Calculated properties

- gaseous MgI(NH2)⁻, doublet, anion of: amidoiodomagnesium: ωB97X-D3(BJ) distance between Mg and I 2.704 Å, distance between Mg and N 1.944 Å, angle subtended at Mg by I and N 114 °